First-principles data

crystal; system; functional; remark; elastic constant C44 [GPa]; elastic constant C55 [GPa]; elastic constant C66 [GPa]
cobalt-doped HfO2 in the polar Pca2_1 phase, Co on 9.38% of cation sites with compensating V_O on 4.69% of O sites; stress-free, one quasi-random Hf29Co3O61 cell, single domain, axis 1 the long one and 3 along the polarization as counted from fluorite; r2SCAN+rVV10; not checked against measurements; 69; 70; 98
polar orthorhombic (Pca21) HfO2 with La on 3.12% of the cation sites, Al on 3.12% of the cation sites and compensating vacancies on 1.56% of the O sites; stress-free, one quasi-random Hf30LaAlO63 cell, single domain, axis 1 the long one and 3 along the polarization as counted from fluorite; LDA; not checked against measurements; 92; 92; 129
polar orthorhombic (Pca2_1) ZrO2, Al on 12.5% of cation sites, Ti on 6.25% of cation sites, compensating O vacancies on 3.12% of O sites; stress-free, one quasi-random Zr26Al4Ti2O62 cell, single domain, axis 1 the long one and 3 along the polarization as counted from fluorite; r²SCAN; not checked against measurements; 68; 39; 75
cobalt-doped ZrO2 in the polar Pca2_1 phase, Co on 3.12% of cation sites with compensating V_O on 1.56% of O sites; stress-free, one quasi-random Zr31CoO63 cell, single domain, axis 1 the long one and 3 along the polarization as counted from fluorite; r²SCAN; not checked against measurements; 79; 73; 110
polar Pca2₁ orthorhombic ZrO2; (001) film at +3% biaxial strain, single domain, axis 1 the long one and 3 along the polarization as counted from fluorite; GGA-PBEsol; not checked against measurements; 75; 51; 82
calcium-doped Hf0.5Zr0.5O2 in the polar Pca2_1 phase, Ca on 3.12% of cation sites with compensating V_O on 1.56% of O sites; (001) film at +2% biaxial strain, one quasi-random Zr16Hf15CaO63 cell, single domain, axis 1 the long one and 3 along the polarization as counted from fluorite; r2SCAN+rVV10; not checked against measurements; 82; 67; 99
polar orthorhombic (Pca21) ZrO2 with V on 12.5% of the cation sites and compensating vacancies on 3.12% of the cation sites; stress-free, one quasi-random Zr27V4O64 cell, single domain, axis 1 the long one and 3 along the polarization as counted from fluorite; GGA-PBEsol; not checked against measurements; 62; 46; 75
polar orthorhombic (Pca21) Hf0.5Zr0.5O2 with Mg on 9.38% of the cation sites and compensating vacancies on 4.69% of the O sites; stress-free, one quasi-random Zr15Hf14Mg3O61 cell, single domain, axis 1 the long one and 3 along the polarization as counted from fluorite; GGA-PBEsol; not checked against measurements; 60; 55; 83